Computed values

Be-substituted rocksalt MgO (8 Be_Mg per 16-f.u. cell), single quasirandom supercell, lattice fixed at its zero-stress parameters, P1 symmetry, a ≤ b ≤ c in pseudocubic notation, single-domain state at 0 K by LDA (remark: the same calculation in r2SCAN+rVV10 missed its lab check; the rock-salt cell is probably only metastable; the rock-salt cell is far from its ideal form; r2SCAN+rVV10 misses the rise in permittivity seen in real (Be,Mg)O films) → minimum principal static relative permittivity 8.02, middle eigenvalue of ε_static 9.04, highest principal value of the static permittivity tensor 10.2
anatase TiO2(001) surface hydroxylated with 4.7 singly coordinated (terminal) OH per nm², reaction O-H* + O-TiI3* → (O)2TiI2* + HI (later ligand exchange; following O-H* + TiI4 → O-TiI3* + HI; the grafted Ti is bonded to one O and one OH of the surface), surface cell area 1.28 nm² by RPBE//r2SCAN+rVV10 (remark: not checked against measurements) → energy of reaction to the separated products -0.28 eV, reaction energy to the adsorbed products, before desorption -0.14 eV, energy needed to release the adsorbed product into the gas phase -0.14 eV
clean GaN(10-10) surface, ordered monolayer of the sulfonic acid C12H26O3S (R-SO3H → RSO3* + H*, R = dodecyl, H* on a surface anion), surface density 2.43 molecules per nm², 2 in each cell by rev-vdW-DF2 (remark: this kind of calculation missed its lab check; such changes were mostly too negative) → work function change upon coating (vacuum level shift, no band bending) -0.48 eV
amorphous In-Ga oxide (In:Ga = 1:1), O atom (neighbours Ga at 1.91 Å (which has 5 O), In at 2.10 Å (5 O), In at 2.12 Å (6 O)), defect-free, quenched sample 8, 1 eV broadening, energy scale calibrated to ZnO's measured peak by r2SCAN with a full core hole (remark: not checked against measurements; a learned potential made the glass) → O K-edge XAS peak cross-section (1st of 4 peaks) 0.98 Mb, σ_peak (O K-edge, 2nd of 4 peaks) 0.72 Mb, σ_abs at the 3rd of 4 O K-edge peaks 0.64 Mb, O K-edge NEXAFS peak height (absolute cross section, 4th of 4 peaks) 0.43 Mb
an extra O atom in amorphous W39Si23N38, mean over cells, without zero-point energy by r2SCAN (remark: not checked against measurements; a most stable site has a host atom moved to another place, and a lower one may have been missed; a site's energy may be too low, if the glass itself settled; a cell of the glass isn't fully settled; the settled glass's own saddles weren't calculated, which makes the barrier unsure; a lower path may have been missed; for H in metallic glasses such barriers are mostly above the measured ones; a learned potential made the glass) → diffusion activation energy 3.38 eV
Si (space group P6_3/mmc), cleavage along the (10-10) plane, hexagonal diamond, interplanar spacing at the cut 2.21 Å by r2SCAN+rVV10 on r2SCAN geometries (remark: not checked against measurements) → relaxed cleavage energy (sum over both faces, 1×1 cell) 2.92 J m⁻², rigid W_sep (both faces together, unrelaxed) 3.35 J m⁻², rigid-block cohesive strength estimated at the separation of maximum traction in r2SCAN 24.0 GPa
AlN, O_N–O_N center, charge -2, C1 symmetry, local vibrational mode: the only one, mainly a stretch of Al-O by r2SCAN (remark: may lie within the host's longitudinal optical band) → fraction of the mode's kinetic energy on the defect O atom that is closer to its nearest Al 0.43, kinetic energy fraction of the mode localized on a N atom near the defect 0.34, squared amplitude of the normalised mass-weighted eigenvector on one Al atom at a distance of 1.72 Å from the defect O 0.10, mode kinetic energy fraction on the defect O with the longer nearest-neighbor O–Al distance 0.02, vibration angle from the c-axis for the defect O atom that is closer to its nearest Al neighbor 79 °
bixbyite In2O3 (space group Ia-3), point defect Cd_In, on In bonded to 6 O at 2.19 Å on average, magnetization 1 μB per cell at charge 0 and 0 μB per cell at charge -1 by r2SCAN + one-dimensional multiphonon theory with HSE06 coupling (remark: other routes probably dominate; such values missed their lab check badly, and real capture can be far faster) → direct multiphonon electron capture cross-section at room temperature, charge state 0 1.9e-21 cm²
β-Ga2O3, point defect Li_Ga, charge +1, spin 3/2, on the Ga site with 4 O at a mean 1.84 Å, about Cs symmetry, nucleus: O with 3 Ga at 1.85 to 2.01 Å, 4.91 Å from the atom with the most spin, mean of 2 alike by PBEsol on HSE06 geometries (remark: the ground state is unsure) → ¹⁷O isotropic hyperfine coupling constant -9.15 MHz, anisotropic ¹⁷O hyperfine coupling constant b (A∥ = a + 2b) -11.0 MHz, electric quadrupole interaction constant eQV_zz/h of O-17 2.07 MHz, integrated spin magnetization in the atom's Voronoi volume 0.204 electrons
Nb self-diffusion in bulk bcc Nb by PBEsol (remark: the same calculation in r2SCAN missed its lab check) → migration barrier of the Nb vacancy 0.40 eV, migration barrier of the Nb self-interstitial 0.21 eV
oxygen vacancy near the interface of (0001)-oriented GaN with Al2SiO5, 2.4 Å into the amorphous Al2SiO5 from interface 1, the Ga face, (0001), of GaN against Al2SiO5, total charge +1, reaction: among the atoms of Si-H-Si, a step that breaks O-Al, O-Si, O-Al and Si-H and forms O-H, Al-O and Si-Si by HSE06 + transition-state theory with a kT/h prefactor (remark: one path at one site in one model; a more direct path may be much lower; the products have a lower arrangement; not checked against measurements) → common logarithm of the zero-point-corrected back-reaction rate in s⁻¹ at 125 °C -9.7, common logarithm of the zero-point-corrected back-reaction rate in s⁻¹ at 400 °C -0.2
aminated m-HfO2(001) with 3.8 bridging NH2/nm² and 3.8 bridging OH/nm², surface Hf atom (bonded to 5 O and N, and to O of the adsorbate; 1.2 Å below the adsorbate-free surface's top heavy atom) beside reacted H2O (split into OH (on Hf) and H (on N)), at a coverage of 0.95/nm² by r2SCAN ΔSCF on r2SCAN+rVV10 geometries (remark: its lab check passed, but had no case like this; the surface is metastable, as it has a lower form; other products may be lower; less sure for a transition metal in a compound) → Hf 4f7/2 core-level shift with respect to the substrate line -0.03 eV, Hf 4f7/2 CLS in the initial-state approximation, relative to the substrate peak -0.23 eV, Hf 4f7/2 core-level shift from the substrate line (final-state part only) 0.20 eV
SiGe (space group F-43m) doped with Mg to 1.5×10²¹ cm⁻³ (6.25% substitution of Ge), chemically ordered alloy, periodic neutral impurities, r2SCAN lattice of the undoped host, spin-orbit coupling neglected by TASK on r2SCAN geometries (remark: not checked against measurements; one dopant per cell can't show mixed charge states) → number of mobile holes per impurity atom 2
ZrSiO4 (space group I4_1/amd), Va_O–Va_O center, charge +1, spin 1/2, about C2v symmetry, nucleus: Si with 4 O at 1.63 to 1.65 Å, 5.47 Å from the atom with the most spin, mean of 2 alike by DD-PBE0 on HSE06 geometries (remark: the isotropic part lacks core polarization) → ²⁹Si isotropic hyperfine coupling constant -11.3 MHz, b(²⁹Si) (A∥ = a + 2b) -0.47 MHz
SiO2/GaN(1-100) stack, O atom (bonded to 3 Si at 1.79 to 1.85 Å; 4.3 Å from the defect's centre; 4.5 Å into the amorphous SiO2 from the interface) at an O vacancy (charge +2; 5.5 Å into the amorphous SiO2 from the interface) in a stack by PBEsol ΔSCF on HSE06 geometries (remark: atoms' shifts narrowly missed their lab check; one small model of the interface) → XPS binding-energy shift of O 1s from the same atom's defect-free value 2.98 eV, O 1s core-level shift in the initial-state approximation, with respect to the same atom in the absence of the defect 3.44 eV, O 1s ΔBE, final-state part (with defect minus without, same atom) -0.46 eV
4H-SiC/SiO2 heterostructure formed on the polar faces, interstitial C (charge +2; 6.8 Å into the 4H-SiC from the interface at the Si face (0001) of 4H-SiC; nearest its centre are C at 0.0 Å, C at 1.3 Å and Si at 1.9 Å) in a stack by PBEsol on HSE06 geometries (remark: atoms' shifts narrowly missed their lab check; one small model of the interface) → initial-state C 1s binding energy shift due to the defect, for a single atom 1.3 Å from the defect centre 2.54 eV, defect-induced chemical shift of the silicon 2p binding energy (initial state, one atom, lower-valued of 2 environments at 1.9 Å from the defect centre) 1.09 eV, change in Si 2p binding energy on introducing the defect (initial-state model, single atom, higher in value of 2 kinds of site 1.9 Å from the defect centre) 1.29 eV, defect-induced ΔEB(Si 2p) (initial state, averaged over 2 atoms 2.6 Å from the defect center) 1.18 eV, defect-induced ΔEB(C 1s) (initial state, averaged over 2 atoms 2.7 Å from the defect center) 0.81 eV, defect-induced ΔEB(C 1s) (initial state, averaged over 2 atoms 2.8 Å from the defect center) 0.92 eV
beta-Si3N4, H_i–Mg_Si center, spin-polarized, total moment 1 μB at charge state -2 and 0 μB at charge state -3 by r2SCAN (remark: one charge is never the lowest (negative U); it has rearranged away from the named sites; the pair isn't bound at some charges) → generalised configuration coordinate offset ΔQ between the -2 and -3 charge states 3.09 amu^½ Å, largest shift in atomic position between the relaxed -2 and -3 charge states 0.73 Å
monoclinic ZrO2, Mg_Zr–Ge_Zr center, charge -1, spin 1/2, about C1 symmetry, nucleus: Zr with 7 O at 2.05 to 2.31 Å, 3.64 Å from the atom with the most spin by r2SCAN on HSE06 geometries (remark: this charge is never the stable one; the isotropic part lacks core polarization; in a test radical the isotropic part was over 25% off the all-electron value) → ⁹¹Zr anisotropic hyperfine coupling constant b (A∥ = a + 2b) -1.08 MHz
OH-terminated α-cristobalite SiO2(101) with 4.9 single Si-OH groups per nm², loss peak (mostly the Si-O stretch of O bonded to Al and Si) in the infrared difference spectrum (after less before, reacting groups only, field normal to the surface, 20 cm-1 line width) of the step Al-O-H* + HfCl4 → Al-O-HfCl3* + HCl (earlier: AlMe3 monomer binds at O-H and loses Me as CH4, then H2O replaces the grafted group's Me with OH, releasing CH4 (twice)), 1.6 nm² supercell by r2SCAN+rVV10 (remark: not checked against measurements; the product may have lower forms) → decrease in IR intensity per cell (single-line equivalent, matched by peak height) 49 km/mol
amorphous In-Ga oxide (In:Ga = 3:1), O atom (bonded to 4 In; 2.79 Å from the defect) at interstitial H (charge -1; as a hydroxyl; nearest metals Ga at 2.4 Å, In at 2.6 Å, In at 2.7 Å, In at 2.8 Å and In at 2.9 Å) by r2SCAN (remark: such values missed their lab check; a learned potential made the glass; metals trap two of the electrons, and in HSE06 such forms are almost never as stable as charge +1; includes a lasting rearrangement of the glass) → ¹⁷O quadrupole coupling constant (C_Q) -2.22 MHz, asymmetry parameter η of the electric field gradient tensor 0.47
a single B adatom on monolayer 1T-HfS2 by transition-state theory on PBEsol (remark: the same calculation in r2SCAN+rVV10 missed its lab check on barriers; the prefactor is assumed, and may be tenfold off) → adatom hop rate per path along the easy diffusion direction at 25 °C 0.076 s⁻¹, adatom hop rate per path along the easy diffusion direction at 100 °C 60 s⁻¹, adatom hop rate per path along the easy diffusion direction at 250 °C 130000 s⁻¹, adatom hop rate per path along the easy diffusion direction at 400 °C 9.7e+06 s⁻¹
subsurface interstitial B under the W(100) surface, 1.2 B atoms/nm², most stable site 2.15 to 4.3 Å deep by rev-vdW-DF2 (remark: this method missed its lab check on pure metals) → E_abs = E(host + B) − E(host) − [E(BH3, gas) − 3/2 E(H2, gas)] 0.74 eV, relative energy vs. surface B 3.22 eV
reaction Ir(acac)(CO)2* + O* → Ir(CO)2* + CH3C(O)2CHC(CH3)O* on Ir(100), acac: acetylacetonate by r2SCAN+rVV10//rev-vdW-DF2 (remark: this method puts whole depositions too far uphill) → ΔrE for separately adsorbed species -0.33 eV
gaseous SiHMeCl, name: chlorohydrido(methyl)silicon by binary-encounter-Bethe (BEB) theory on G0W0 levels//ωB97X-D3(BJ) (remark: not checked against measurements) → electron energy at the ionization cross section maximum 64 eV